HfS4Zr (#11), In_Zr, 1 in 4 by DFT (PBE) (remark: doubtful: the moment doesn't fit the electron count, so bands are partly filled on this k-mesh) => net μ_spin per cell 0.581 Bohr magnetons, largest on-site spin moment 0.116 Bohr magnetons
BiCa2NbO6 (#38), Sr_Ca, 1 in 8 by DFT (PBEsol) => energy of substitution 0.00 eV
zinc blende BP (#216) by DFT (PBE) => E_form -0.43 eV per atom; vs experiment: formation enthalpy -115.5 kJ/mol, or -0.5985 eV/atom (cubic, 298 K)
CrLi2O3 (#15), (001) facet, 4.7 Å film by DFT (PBE) => largest on-site spin moment 1.847 Bohr magnetons
As4Ga5Sb (#8), (010) facet, 6.2 Å film by DFT (r2SCAN) => VBM depth below vacuum 5.18 eV
As2Pd (#139) by PET-OMat-S (machine-learned potential) (remark: doubtful: it includes the strain energy of another functional's geometry) => E_form -0.03 eV per atom
C14 Be2Fe (P63/mmc), (10-10) surface, 7.2 Å film by DFT (PBEsol) => average nearest-neighbor distance 2.138 Å, z_max − z_min of the slab's atomic positions 6.214 Å, shortest interatomic distance 1.962 Å
PtS2 (#58), (001) facet, 3.7 Å film by revPBE => VBM depth below vacuum 4.93 eV
HfS4Sn, (110)-oriented slab, about 8 Å thick ({100} on the underlying cubic axes), with Te for the outermost S by DFT (PBEsol) => electron affinity χ 5.30 eV
CaO4Sr (#97), (100) facet, 7.3 Å film by DFT (PBE) => electron affinity χ 1.34 eV
ilmenite LiNbO3, (0001) facet, 14.2 Å film by r2SCAN+rVV10 => electron affinity χ 2.56 eV; vs experiment: LiNbO3 (R3c): electron affinity 1.5 eV
Co4Pd3 (#12), Cu_Pd (site 2 of 2), 16.7% Cu by DFT (PBEsol) => net μ_spin per cell 15.46 Bohr magnetons, largest on-site spin moment 1.832 Bohr magnetons
B19 TiPt (Pmma), (100) surface, 11.6 Å film by DFT (PBE) => density of states within about 0.2 eV of the Fermi energy 1.178 states/eV per atom
AlAs3GaIn (#44), (010) facet, 4.2 Å film by DFT (PBE) => surface energy γ 0.45 J/m^2
Sn3CSi8 (Cm) by DFT (PBEsol) => volumetric mass density 3.904 g/cc, average nearest-neighbor distance 2.223 Å, a 6.746 Å, cell parameter along the b axis 11.71 Å, c-axis lattice parameter 6.751 Å, angle between the a and c axes of the conventional cell 109.0 deg
Cu5Ni (#12), (100) facet, 8.2 Å film by DFT (PBEsol) => density of states within about 0.2 eV of the Fermi energy 0.454 states/eV per atom
TaS2, Se substituting for S in a sheet, 1 in 24 by DFT (PBE) => work function Φ 5.09 eV
WTeS (C2/m), sheet, 2 layers by HSE06@PBE => calculated smallest direct gap 1.534 eV
GaHf (#187) by DFT (PBEsol) (remark: doubtful: it includes the strain energy of another functional's geometry) => E_form -0.28 eV per atom
BaCa5 (C2/m) by DFT (r2SCAN) => E_form 0.03 eV per atom
O3TiV (#161), Pb_V, 25% Pb by hybrid DFT (HSE06) (remark: not the ground state) => calculated largest energy gap near the Fermi level 1.131 eV, calculated highest occupied to lowest unoccupied eigenvalue gap 1.131 eV, net μ_spin per cell 9 Bohr magnetons, largest on-site spin moment 2.516 Bohr magnetons
Ni (Fm-3m), (111) surface, 4.0 Å film by AM05 => work function Φ 4.86 eV; vs experiment: work function 5.24 eV (single crystal, (111) face, recommended from several methods)
RbBr, (001) film, about 10 Å thick, with K for the outermost Rb by DFT (PBEsol) => electron affinity χ 1.82 eV
Nb2Rh5Cu2Al5 (P4mm), Sn substituting for Al (site 4 of 5), 10% Sn by DFT (PBEsol) => a 2.912 Å, c-axis lattice parameter 22.91 Å, average bond length at the dopant site (8 nearest neighbors) 2.663 Å, lattice volume change on a per-atom basis 1.741 %
Ba2HfO6Zr (#123), Ni_Zr, 1 in 4 by DFT (PBEsol) => calculated largest energy gap near the Fermi level 2.075 eV, calculated highest occupied to lowest unoccupied eigenvalue gap 0.397 eV
AgLiO6Ta2 (#146), V_Ta× (site 1 of 2), 40-atom cell, from the pure elements by DFT (PBE) (remark: doubtful: it includes the strain energy of another functional's geometry) => E_f 12.57 eV
Mo2Re2S3Se2Te3 (#8) by r2SCAN+D3(BJ)-ATM (remark: doubtful: it includes the strain energy of another functional's geometry) => energy relative to the composition-weighted average of Mo4S3Se2Te3 and Re4S3Se2Te3 in their Cm forms 31.77 meV/atom
I2O6Zn (#143) by HSE06@PBE => calculated smallest direct gap 4.489 eV
Br2ClH2KO (#7) by DFT (PBEsol) (remark: doubtful: the cell and its end members may not have kept one structure) => energy relative to the composition-weighted average of KH2OBr3 and KH2OCl3 in their Pc forms 29.73 meV/atom
Cd2Te3Zn (#156), (11-20) facet, 9.2 Å film by HSE06@PBE => calculated smallest direct gap 2.120 eV
Al2AsGa2N3 (#8), V_Al× (next to 4 N), 32-atom cell, from the pure elements by PET-MAD-S 1.6 (machine-learned potential) => E_f 5.09 eV
CdSnTe2 (#166), (11-20) facet, 4.4 Å film by optB86b-vdW => VBM depth below vacuum 5.07 eV